DFT results

According to r2SCAN+rVV10, a (111)-oriented surface of BiAgCs2Cl6 double perovskite (space group Fm-3m) has an adsorption energy of CO by the try's functional of -0.625 eV.